DFT results

| crystal | space group | system | theory | ∫(ρ↑ − ρ↓) dV over the atom's Voronoi cell [electrons] | Np↑ − Np↓ in the atom's PAW sphere [electrons] |
|---|---|---|---|---|---|
| indium gallium zinc oxide | P2/m | complex formed by F at an interstitial site and an Al-for-Ga substitution (F(i)–Al(Ga)), Ga and Zn ordered in rows, charge +2, spin 3/2, about C1 symmetry, nucleus: F with 1 Al at 1.84 Å and 2 Zn at 2.01 to 2.03 Å, part of the defect, 2.28 Å from the atom with the most spin | HSE06 hybrid DFT | 0.026 | 0.026 |